First-principles data

Within DFT-r2SCAN, a Ga atom (bonded to 4 O; 2.80 Å from the defect) at interstitial H (charge +1; as a hydroxyl; nearest metals In at 2.6 Å, In at 2.6 Å, Ga at 2.8 Å, Zn at 3.1 Å and In at 3.1 Å) in InGaZnO$_4$ (amorphous, low density, 5.53 g/cm³) (remark: such values missed their lab check; a learned potential made the glass; includes a lasting rearrangement of the glass) is found to have a quadrupole coupling C_Q of ⁷¹Ga of -20.0 MHz and a field-gradient asymmetry η of 0.62.